Computed values

Within r2SCAN meta-GGA, orthorhombic MnCoGe is found to have a bulk modulus of 152 GPa. Within r2SCAN meta-GGA, BeCr2S4 [Fd-3m] is found to have a bulk modulus of 100 GPa. Bi2FeGaO6 [Pc] was studied in r2SCAN+U, where its bulk modulus equals 113 GPa. Within r2SCAN+rVV10, YAlH6 [R-3m] is found to have a bulk modulus of 79 GPa. ReIrB2 [Imm2] was studied in r2SCAN meta-GGA, where its bulk modulus equals 348 GPa. Within r2SCAN meta-GGA, ZrSn2O6 [Pca21] is found to have a bulk modulus of 187 GPa. Cd(IO3)2 [P21] was studied in r2SCAN+rVV10, where its bulk modulus equals 35 GPa. Within r2SCAN meta-GGA, LiNdO2 [P21/c] is found to have a bulk modulus of 116 GPa. Within r2SCAN meta-GGA, SrVO3 [C2221] is found to have a bulk modulus of 143 GPa. Sr3PbHf4Ge4O20 [P-1] was studied in r2SCAN meta-GGA, where its bulk modulus equals 112 GPa. Within r2SCAN meta-GGA, Sm3IrO7 [P212121] is found to have a bulk modulus of 130 GPa. Within r2SCAN+rVV10, Cu2ZnGe5P8 [P-4] is found to have a bulk modulus of 92 GPa. Within r2SCAN meta-GGA, Tl2RuO4 [Pnma] is found to have a bulk modulus of 24 GPa. Within r2SCAN meta-GGA, Ge2Te3 [P-31m] is found to have a bulk modulus of 22 GPa. Within r2SCAN meta-GGA, Sc3ZnN [Pm-3m] is found to have a bulk modulus of 114 GPa. Within GGA-PBEsol, In5Se2S4 [C2/m] is found to have a bulk modulus of 50 GPa. Y2CrO6 [P42/nnm] was studied in r2SCAN meta-GGA, where its bulk modulus equals 134 GPa. HfZnGa2 [I4/mmm] was studied in GGA-PBEsol, where its bulk modulus equals 113 GPa. Within r2SCAN+rVV10, Mg2CuAgSb2 [I-4c2] is found to have a bulk modulus of 70 GPa. Au4Be3 [P4/mmm] was studied in r2SCAN meta-GGA, where its bulk modulus equals 142 GPa. Within r2SCAN meta-GGA, CsZnIn2P3 [Ama2] is found to have a bulk modulus of 54 GPa. Within r2SCAN meta-GGA, Sc6ZrTe9 [P-31m] is found to have a bulk modulus of 50 GPa. Lu2PtO2 [P-3m1] was studied in r2SCAN+rVV10, where its bulk modulus equals 143 GPa. BeGaAsTe [P3m1] was studied in r2SCAN+rVV10, where its bulk modulus equals 67 GPa. SrSb2Te4 [R-3m] was studied in r2SCAN+rVV10, where its bulk modulus equals 32 GPa. LaIr2CdBi2 [P-4m2] was studied in r2SCAN+rVV10, where its bulk modulus equals 102 GPa. Li2NiO3 [C2/m] was studied in r2SCAN+U, where its bulk modulus equals 134 GPa. Within r2SCAN meta-GGA, LiVRuSi [F-43m] is found to have a bulk modulus of 191 GPa. Within r2SCAN meta-GGA, BeCN2 [Cmc21] is found to have a bulk modulus of 201 GPa. Within GGA-PBEsol, Tm4S3 [R-3m] is found to have a bulk modulus of 91 GPa. Ga3PTe3 [Cc] was studied in r2SCAN meta-GGA, where its bulk modulus equals 41 GPa. Within r2SCAN meta-GGA, LiLu2AgMg8S12 [P1] is found to have a bulk modulus of 76 GPa.